Formula  Symmetry  System  Functional  Remark  Result
VP  Fm-3m  -  RPBE  doubtful  electronic DOS in a window of about ±0.2 eV centered on the Fermi energy 1.144 states/eV per atom; Fermi-surface average of vF 3.873 10⁵ m/s
Re1 Se4 W1  No. 187  at p = 0.5 GPa  PBE+D3(BJ)  -  a-axis length 3.267 Å; mass per unit volume 9.772 g/cm^3; mean NN distance 2.529 Å; shortest Re–X distance (X in the first shell) 2.523 Å; longest Re bond length in the first coordination shell 2.523 Å; volume change -1.020 %
ZrSe₂ (zirconium diselenide)  -  2D form  DFT (PBEsol)  -  minimum optical phonon frequency ω_min at the Γ point (imaginary modes negative) 107.5 cm-1
CoFe2O4  Fd-3m  -3% biaxial strain in the (001) plane  DFT (r2SCAN)  -  highest spin moment of any atom 4.128 μ_B
K5 Mn3 O6  No. 122  -  PBE+U  -  E_form -1.66 eV/atom
Hg4 S3 Te1  No. 8  at p = 4 GPa  DFT (LDA)  -  atomic volume 24.0 Å³/atom
MoCr2Si6  C222  -0.5% biaxial strain in the (001) plane  DFT (PBE)  -  atomic volume 12.4 Å³/atom
GaAl5N6  Pm  -  DFT (PBEsol)  doubtful  hole eff. mass (directional harmonic avg.) 0.641 mₑ